Computed values

r2SCAN predicts that a Ga atom (bonded to 4 O; 3.88 Å from the defect) at interstitial H (charge +1; as a hydroxyl; nearest metals Zn at 2.4 Å, In at 2.6 Å, In at 2.7 Å, Zn at 2.9 Å and Zn at 3.0 Å) in amorphous InGaZnO4 cooled from the melt at 3 K/ps (remark: such values missed their lab check; a learned potential made the glass) has a C_Q (e²qQ/h) of ⁷¹Ga of 10.1 MHz and a quadrupolar asymmetry parameter η_Q of 0.57.